Relaxed structures from a DFT study of atomic N adsorbed on fluorinated α-Al2O3(0001), with 5.1 terminal F and 5.1 bridging F per nm²

They can include metastable forms and reference structures, such as a clean host or a free molecule. Learned potentials proposed many of the starting structures, and made any amorphous part.

A slab (Al56F28NO70, net moment 1 μB), relaxed in r2SCAN+rVV10 with the first 42 atoms held:
155
Lattice="12.5758 0 0 -6.2879 10.891 0 0 0 28" pbc="T T F"
F 8.126 1.446 5.001
F 3.639 3.002 5.001
F -0.848 4.56 5
F 7.23 6.113 5.001
F 2.74 7.672 5
F -1.755 9.225 5
F 6.331 10.783 5
Al 0.031 0.167 6.603
Al 8.114 1.724 6.604
Al 3.624 3.28 6.603
Al -0.867 4.836 6.604
Al 7.217 6.391 6.604
Al 2.726 7.947 6.604
Al -1.766 9.503 6.603
F 8.436 0.029 7.319
F 3.944 1.585 7.319
F -0.547 3.14 7.318
F 7.538 4.697 7.318
F 3.046 6.253 7.318
F -1.444 7.808 7.318
F 6.639 9.364 7.318
O 11.106 0.622 7.385
O 1.325 1.072 7.357
O 6.614 2.178 7.385
O 9.409 2.628 7.357
O 2.123 3.734 7.385
O 4.918 4.184 7.357
O -2.368 5.29 7.385
O 0.427 5.74 7.357
O 5.716 6.846 7.385
O -4.065 7.295 7.357
O 1.225 8.402 7.385
O 4.02 8.852 7.357
O -3.267 9.957 7.385
O -0.472 10.407 7.357
Al 5.508 1.033 8.221
Al 1.017 2.589 8.221
Al 9.102 4.145 8.221
Al 4.61 5.701 8.221
Al 0.118 7.257 8.221
Al -4.372 8.813 8.221
Al 3.712 10.369 8.221
Al 2.664 0.469 8.541
Al 10.745 2.025 8.543
Al 6.255 3.582 8.542
Al 1.765 5.138 8.54
Al -2.727 6.695 8.54
Al 5.357 8.249 8.542
Al 0.866 9.805 8.544
O 4.291 0.109 9.469
O 6.817 0.524 9.494
O 9.608 0.9 9.472
O -0.205 1.663 9.469
O 2.321 2.079 9.488
O 5.12 2.454 9.468
O 7.882 3.223 9.466
O 10.408 3.638 9.484
O 0.628 4.011 9.462
O 3.39 4.776 9.466
O 5.914 5.193 9.485
O 8.711 5.569 9.463
O -1.1 6.337 9.463
O 1.424 6.749 9.485
O 4.219 7.122 9.464
O 6.983 7.891 9.464
O -3.067 8.307 9.486
O -0.271 8.68 9.467
O 2.491 9.448 9.472
O 5.015 9.863 9.49
O -4.761 10.236 9.466
Al 0.018 0.007 10.295
Al 8.099 1.571 10.302
Al 3.609 3.119 10.295
Al -0.882 4.682 10.286
Al 7.199 6.236 10.293
Al 2.709 7.788 10.293
Al -1.781 9.345 10.297
Al 5.378 1.027 10.827
Al 0.886 2.584 10.814
Al 8.967 4.153 10.815
Al 4.477 5.694 10.817
Al -0.016 7.257 10.82
Al -4.505 8.81 10.819
Al 3.576 10.36 10.829
O 11.132 0.519 11.646
O 6.667 2.068 11.63
O 9.188 2.494 11.641
O -0.621 3.259 11.637
O 2.169 3.622 11.624
O 4.693 4.036 11.644
O 7.454 4.811 11.638
O -2.318 5.191 11.615
O 0.205 5.598 11.641
O 2.965 6.354 11.646
O 5.764 6.735 11.621
O 8.287 7.156 11.641
O -1.528 7.921 11.649
O 1.272 8.293 11.625
O 3.796 8.7 11.645
O 6.554 9.477 11.643
O -3.221 9.852 11.627
O 8.379 0.144 11.693
O 1.087 0.931 11.651
O 3.86 1.69 11.654
O -0.689 10.265 11.656
Al 10.814 2.154 12.542
Al 2.715 0.565 12.582
Al 6.318 3.687 12.57
Al 1.828 5.228 12.574
Al -2.669 6.795 12.582
Al 5.428 8.337 12.569
Al 0.944 9.901 12.603
Al 7.98 1.579 12.907
Al 3.47 3.11 12.89
Al -1.014 4.691 12.877
Al 7.074 6.223 12.888
Al 2.573 7.764 12.881
Al -1.913 9.344 12.89
Al 6.143 10.888 12.897
O 6.85 0.426 13.741
O 2.348 1.975 13.731
O 7.645 3.108 13.749
O 10.452 3.55 13.707
O 5.95 5.092 13.721
O 1.462 6.627 13.726
O -3.026 8.206 13.731
O 5.071 9.719 13.732
O -0.457 1.522 13.759
F 5.029 2.565 13.808
F 0.543 4.119 13.796
O 3.165 4.625 13.757
F 8.644 5.681 13.775
O -1.32 6.198 13.756
F 4.137 7.222 13.805
O 6.768 7.738 13.754
F -0.349 8.794 13.804
O 2.262 9.255 13.776
F -4.85 10.352 13.796
O -2.227 10.859 13.764
N 9.446 0.968 14.182
Al 5.347 0.877 14.524
Al 0.847 2.429 14.512
Al 8.958 3.966 14.531
Al 4.456 5.531 14.518
Al -0.027 7.097 14.517
Al -4.527 8.652 14.516
Al 3.594 10.015 14.641
F 9.4 1.74 15.324
F 5.345 1.147 16.128
F 0.805 2.685 16.117
F 8.937 4.384 16.105
F 4.441 5.777 16.125
F -0.043 7.371 16.119
F -4.545 8.946 16.115
F 3.667 9.854 16.262

A slab (Al56F28NO70, net moment 3 μB), relaxed in r2SCAN+rVV10 with the first 42 atoms held:
155
Lattice="12.5758 0 0 -6.2879 10.891 0 0 0 28" pbc="T T F"
F 8.126 1.446 5.001
F 3.639 3.002 5.001
F -0.848 4.56 5
F 7.23 6.113 5.001
F 2.74 7.672 5
F -1.755 9.225 5
F 6.331 10.783 5
Al 0.031 0.167 6.603
Al 8.114 1.724 6.604
Al 3.624 3.28 6.603
Al -0.867 4.836 6.604
Al 7.217 6.391 6.604
Al 2.726 7.947 6.604
Al -1.766 9.503 6.603
F 8.436 0.029 7.319
F 3.944 1.585 7.319
F -0.547 3.14 7.318
F 7.538 4.697 7.318
F 3.046 6.253 7.318
F -1.444 7.808 7.318
F 6.639 9.364 7.318
O 11.106 0.622 7.385
O 1.325 1.072 7.357
O 6.614 2.178 7.385
O 9.409 2.628 7.357
O 2.123 3.734 7.385
O 4.918 4.184 7.357
O -2.368 5.29 7.385
O 0.427 5.74 7.357
O 5.716 6.846 7.385
O -4.065 7.295 7.357
O 1.225 8.402 7.385
O 4.02 8.852 7.357
O -3.267 9.957 7.385
O -0.472 10.407 7.357
Al 5.508 1.033 8.221
Al 1.017 2.589 8.221
Al 9.102 4.145 8.221
Al 4.61 5.701 8.221
Al 0.118 7.257 8.221
Al -4.372 8.813 8.221
Al 3.712 10.369 8.221
Al 2.663 0.47 8.542
Al 10.747 2.026 8.542
Al 6.255 3.582 8.543
Al 1.764 5.138 8.542
Al -2.728 6.693 8.543
Al 5.358 8.249 8.543
Al 0.866 9.805 8.543
O 4.289 0.11 9.468
O 6.813 0.526 9.488
O 9.61 0.9 9.467
O -0.203 1.666 9.466
O 2.322 2.082 9.486
O 5.119 2.456 9.467
O 7.881 3.222 9.468
O 10.406 3.638 9.487
O 0.627 4.012 9.466
O 3.391 4.778 9.467
O 5.915 5.194 9.489
O 8.711 5.567 9.468
O -1.101 6.334 9.467
O 1.424 6.75 9.488
O 4.221 7.123 9.468
O 6.984 7.888 9.469
O -3.068 8.304 9.488
O -0.271 8.679 9.467
O 2.492 9.445 9.468
O 5.017 9.861 9.487
O -4.762 10.234 9.466
Al 0.015 0.01 10.293
Al 8.099 1.566 10.296
Al 3.608 3.122 10.295
Al -0.883 4.677 10.294
Al 7.201 6.233 10.299
Al 2.71 7.789 10.296
Al -1.782 9.345 10.297
Al 5.375 1.03 10.821
Al 0.885 2.586 10.819
Al 8.968 4.143 10.822
Al 4.478 5.698 10.822
Al -0.014 7.254 10.821
Al -4.505 8.809 10.821
Al 3.579 10.365 10.82
O 11.152 0.516 11.627
O 1.101 0.931 11.645
O 6.661 2.071 11.629
O 9.186 2.485 11.648
O -0.626 3.252 11.647
O 2.17 3.627 11.626
O 4.696 4.041 11.649
O -2.321 5.183 11.628
O 0.204 5.598 11.648
O 5.764 6.739 11.633
O 1.272 8.294 11.629
O 3.797 8.709 11.649
O 6.558 9.475 11.647
O -3.219 9.848 11.628
O -0.695 10.264 11.649
O 8.355 0.14 11.651
O 3.863 1.694 11.651
O 7.458 4.808 11.655
O 2.967 6.363 11.651
O 8.289 7.153 11.653
O -1.525 7.918 11.653
Al 2.725 0.568 12.581
Al 10.814 2.126 12.576
Al 6.32 3.683 12.582
Al 1.829 5.237 12.579
Al -2.661 6.793 12.581
Al 5.424 8.352 12.579
Al 0.931 9.905 12.58
Al 12.459 0.008 12.886
Al 7.966 1.562 12.89
Al 3.475 3.117 12.888
Al -1.014 4.674 12.887
Al 7.07 6.231 12.898
Al 2.578 7.786 12.89
Al -1.914 9.341 12.892
O 6.858 0.421 13.734
O 2.366 1.978 13.733
O 10.454 3.531 13.726
O 5.956 5.09 13.738
O 1.469 6.645 13.733
O -3.022 8.198 13.739
O 5.062 9.758 13.732
F 9.532 1.014 13.804
O -0.423 1.523 13.758
F 5.041 2.57 13.802
O 7.66 3.078 13.763
F 0.551 4.125 13.8
O 3.167 4.633 13.757
F 8.636 5.672 13.814
O -1.321 6.188 13.761
F 4.144 7.237 13.806
O 6.766 7.754 13.763
F -0.348 8.792 13.804
O 2.272 9.302 13.761
F -4.835 10.354 13.781
O -2.22 10.857 13.761
Al 5.358 0.874 14.518
Al 0.867 2.429 14.517
Al 8.958 3.975 14.518
Al 4.454 5.54 14.518
Al -0.031 7.096 14.518
Al -4.519 8.661 14.523
Al 3.563 10.21 14.516
F 5.344 1.151 16.12
F 0.848 2.707 16.12
F 8.988 4.178 16.133
F 4.397 5.801 16.124
F -0.052 7.368 16.121
F -4.516 9.056 16.104
F 3.548 10.475 16.122
N 7.238 6.367 16.518
